Ga2SeSTe [Cc, no. 9] / WC (remark: doubtful: it includes the strain energy of another functional's geometry) / mixing enthalpy with respect to I41md Ga$_{2}$Se$_{2}$Te and I41md Ga$_{2}$S$_{2}$Te -0.382 meV/atom
Mg$_{4}$Rh$_{3}$Cu [R-3m] / HSEsol / calculated electronic band gap 0.0 eV